Formula, Space group, Case, Theory, Remark, Surface formation energy [J/m2]
orthorhombic Cs1 H1 N2 Si1, "Cmcm, No. 63", (100) surface plane, r²SCAN+rVV10, -, 0.38
orthorhombic Ba3 Te5 Ti1, "Imm2, No. 44", (110) surface plane, r²SCAN+rVV10, -, 0.55
CaIrO3-type NaMgF3, -, (130) surface plane, r2SCAN meta-GGA, -, 0.57
monoclinic In1 Lu3 Se6, "C2/m, No. 12", "(001) surface plane, different surface termination", r²SCAN+rVV10, may be polar, 0.61